First-principles data

formula & symmetry & theory & atomic volume [Å3/atom] \\
\hline
HgTe$_{2}$ & Pa$\bar{3}$, cubic & r²SCAN+rVV10 & 32 \\
In$_{2}$Sr$_{2}$Ba$_{3}$Se$_{6}$ & R$\bar{3}$m, rhombohedral & r²SCAN & 33 \\
BaSO$_{3}$ (barium sulphite) & R3m, rhombohedral & r²SCAN & 17 \\
Zr$_{12}$CrAlN$_{16}$ & P4/mmm, tetragonal & r²SCAN & 12 \\
Nb$_{2}$MgO$_{4}$ & Pnnm, orthorhombic & r²SCAN+rVV10 & 11 \\
Ti$_{4}$BeZn$_{3}$Cs$_{8}$O$_{16}$ & C2, monoclinic & r²SCAN & 18 \\
IrAlSi6 & R-3m & r²SCAN & 18 \\
Os$_{4}$NiRe$_{5}$ & Pmma, orthorhombic & r²SCAN & 14 \\